At the rev-vdW-DF2 level, SiH2I adsorbate on Co/Si-terminated CoSi(100) with a preadsorbed iPr-amd density of 1.3 nm⁻² (1.56 nm² cell, iPr-amd: N,N'-diisopropylacetamidinate) shows a net atoms-in-molecules (AIM) charge of the adsorbate of -0.11 e, a Δφ on adsorption of 0.10 eV and a highest-frequency harmonic mode of the adsorbate of 2087 1/cm. At the LAK on r2SCAN geometries level, an O atom (bonded to 1 In, 1 Ga and 1 Zn at 1.83 to 2.06 Å) in amorphous In-Ga-Zn oxide (In:Ga:Zn = 1:3:6) (defect-free, quenched sample 5) (remark: such values missed their lab check; a learned potential made the glass) shows a ¹⁷O NMR quadrupolar coupling parameter C_Q of 3.16 MHz. At the ωB97X-D3(BJ) level, gaseous triplet Cu(SiH2Cl)(acac)Cl (acac: acetylacetonate) (remark: a species has a lower, rearranged form; a species is a high-lying triplet, not what would really form) shows a magnitude of the dipole moment of 5.59 D. At the rev-vdW-DF2 level, the band of the bend of OH bonded to two Al (mixed with the bend of OH bonded to two Al and Mo; the 2nd highest in wavenumber of 3 such; 5 modes per cell) at the reacting site after the step O-H* + O-MoF5* → (O)2MoF4* + HF (earlier: MoF6 binds at O-H and loses F as HF) on hydroxylated α-Al2O3(0001) slab bearing 15.3 bridging OH per square nanometer of surface (1.4 nm² supercell) (remark: not checked against measurements; the product may have lower forms) shows an IIR per cell (E ⊥ surface) of 28 km/mol. At the r2SCAN+rVV10 level, a free-standing (001) film of 6 cation layers cut from polar orthorhombic (Pca21) ZrO2 (polar axis c, 1×2 cell, with 2 × (OH⁻ added on the positive face and H⁺ added on the negative face), doped with 1 N for O and 1 F for O per 53 Å² cell, dopants in the outermost cation layer at the polarization's negative face) (remark: not checked against measurements; sensitive to the arrangement of H) shows a dopant-induced shift in the vacuum-level step ΔE_vac (P+ surface minus P− surface) of -0.75 eV. According to optB88-vdW//rev-vdW-DF2, H atom on the Al-terminated θ-CuAl2(001) surface precovered with 7.5 I/nm² (1.46 nm² surface supercell) (remark: the same calculation in rev-vdW-DF2 missed its lab check on clean surfaces; the surface itself rearranges; may include a further rebuilding of the surface) has a ΔE_form, H2(g) reference of 0.11 eV and a change in adsorption energy relative to the clean surface (positive = weaker binding) of 0.25 eV. According to PBEsol at r2SCAN's lattice, P incorporated on the Ge sublattice in alpha-quartz germanium(IV) oxide (defect charge +1, C2 point symmetry) has a mean P–O distance (defect P to 4 O neighbours) of 1.552 Å. At the r²SCAN level, S on Si's site at the 90° Shockley partial in Si (Fd-3m) (Burgers vector 1/6⟨112⟩, line along ⟨110⟩, glide plane (111), core structure: glide set, with the double-period reconstruction, one defect per 15.4 Å of line) (remark: this method missed its lab check) shows a segregation energy from the bulk (charge state +1) to the dislocation core (charge state 0), Fermi level at mid-gap, sign chosen so that positive means attraction of 1.28 eV and a segregation energy to the dislocation for charge state 0, sign chosen so that positive means attraction of 1.48 eV. According to r2SCAN with a full core hole, an O atom (neighbours In at 2.13 Å (which has 4 O), In at 2.13 Å (5 O), Zn at 2.17 Å (4 O), In at 2.27 Å (5 O); 2.28 Å from the defect) at an O vacancy (charge +2; the missing O was bonded to 3 In and 1 Ga; nearest metals In at 2.4 Å, In at 2.6 Å, Ga at 2.7 Å, In at 3.0 Å and Zn at 3.6 Å) in low-density non-crystalline InGaZnO4 (mass density 4.75 g/cm³) (remark: such values missed their lab check; a learned potential made the glass; the structure isn't a minimum in HSE06; includes a lasting rearrangement of the glass) has an O K-edge XAS onset shift vs. the same atom in the defect-free structure of -0.25 eV and a change in oxygen K-edge X-ray absorption centroid energy from that of the same atom without the defect of -0.39 eV. According to HISS, interstitial oxygen near the interface between amorphous HfO2 and the underlying amorphous InGaZn4O7 (0.5 Å deep in the amorphous InGaZn4O7 measured from interface #1, number of bonds: 2 to O for charge +2 e, 2 to Hf and 1 to Zn for charge -2 e) (remark: one site in one model; includes a wider rearrangement of the stack; the defect moves or rebonds away from this site; the same calculation in HSE06 missed its lab check) has a disproportionation energy U_eff for 2 D^q → D^(q+1) + D^(q−1), q = -1 of -0.67 eV. At the r²SCAN level, a Ga atom (neighbours O at 1.85, 1.90 and 1.92 Å; nearest metal Zn at 2.87 Å; 1.64 Å from the defect) with the most spin in its sphere at an O vacancy (charge +1; the missing O was bonded to 1 Ga and 2 Zn; nearest metals Ga at 1.6 Å, Zn at 1.9 Å, Zn at 2.1 Å, Ga at 2.9 Å and Zn at 3.4 Å) in amorphous Ga-Zn oxide (Ga:Zn = 1:2) (remark: not checked against measurements; a learned potential made the glass; this method's Ga and In couplings were 30 to 70% too small in two measured radicals; the isotropic part lacks core polarization; this form is never the stable one in HSE06) shows an isotropic hyperfine parameter for ⁶⁹Ga of 2451 MHz, a smallest-magnitude principal component of the ⁶⁹Ga HFC tensor of 2376 MHz, a principal value of A(⁶⁹Ga) with the second-largest magnitude of 2377 MHz and a largest-magnitude principal value of the ⁶⁹Ga hyperfine tensor of 2600 MHz. According to rev-vdW-DF2, the reaction Ni(CH3CH(CH3)NCHCHNC(CH3)CH3)(iPr-dad)* → Ni(iPr-dad)* + CH3CH(CH3)NCHCHNC(CH3)CH3* on Ni/Si-terminated NiSi(010) (axes b < a < c) (iPr-dad: 1,4-diisopropyl-1,4-diazabutadiene) (remark: this method missed its lab check) has a reaction barrier measured from the adsorbed reactant of 0.24 eV.